First-principles data

Zr3Si3N8 [R-3m] by PBEsol -> me* 0.50 m_e
sulvanite VCu3S4 [P-43m] by PBE -> me* 1.83 m_e
Hf2GeSiO8 [I-4m2], in the Hf2SnSiO8 lattice by PBEsol+U -> me* 0.51 m_e
ZnSnSe2 [P-6m2] by LDA -> me* 0.48 m_e